{"compound": "AlZn7Sr2", "space_group": "#115", "method": "r2SCAN meta-GGA", "volume per atom [Å³/atom]": 20}
{"compound": "TeSe2", "space_group": "R-3m", "method": "r²SCAN+rVV10", "volume per atom [Å³/atom]": 28}
{"compound": "Al8Au4BaSi", "space_group": "#99", "method": "r2SCAN meta-GGA", "volume per atom [Å³/atom]": 19}
{"compound": "Ni2Fe3", "space_group": "#53", "method": "r2SCAN meta-GGA", "volume per atom [Å³/atom]": 11}